{"compound": "bare Mo(110) slab", "system": "surface Mo atom (bonded to 10 Mo, and to Ti of the adsorbate; level with the adsorbate-free surface's top heavy atom) beside the adsorbed product of the step TiCl3* → TiCl2* + Cl* (earlier: TiCl4 dissociates at its bond to Cl), surface coverage 0.89 nm⁻²", "method": "r2SCAN on r2SCAN+rVV10 geometries", "remark": "the product may have lower forms", "Bader atomic charge q(Mo) in the electronic ground state [e]": -0.27, "Bader charge of Mo with the core hole (hole charge included) [e]": -0.73}